DFT results

According to LDA, HfZrTiTe5S [P1] has a calculated bandgap energy of 0.00 eV.